Simulation summary

Fe2W2MoO12 (space group Pbcn) by harmonic phonons (r2SCAN+U, with PBEsol+U's Born charges) -> lowest ω_opt(Γ) (r2SCAN+U, < 0 if imaginary) 22 1/cm, highest zone-centre mode frequency from r²SCAN+U, neglecting LO–TO splitting 1021 1/cm, min ωph(q) over cell-doubling q (r2SCAN+U, < 0 if imaginary) 17 1/cm, imaginary soft-mode frequency from r2SCAN with a Hubbard U correction (most negative value, 0 if none) 0 1/cm, highest r2SCAN+U phonon frequency 1021 1/cm, mean phonon wavenumber at the r²SCAN+U level 384 1/cm
VCuO₃ (space group Pnma, orthorhombic) by r2SCAN+U, harmonic -> lowest ω_opt(Γ) (r2SCAN+U, < 0 if imaginary) 42 1/cm, highest zone-centre mode frequency from r²SCAN+U, neglecting LO–TO splitting 974 1/cm, min ωph(q) over cell-doubling q (r2SCAN+U, < 0 if imaginary) 23 1/cm, imaginary soft-mode frequency from r2SCAN with a Hubbard U correction (most negative value, 0 if none) 0 1/cm, highest r2SCAN+U phonon frequency 974 1/cm, mean phonon wavenumber at the r²SCAN+U level 354 1/cm